Task: estimate the HSE06 result for a neutral Al-on-Co antisite in Sc2CoAl3 [P63/mmc] (36-atom cell, from the pure elements) (remark: doubtful: it includes the strain energy of another functional's geometry).
Answer: formation energy 0.0 eV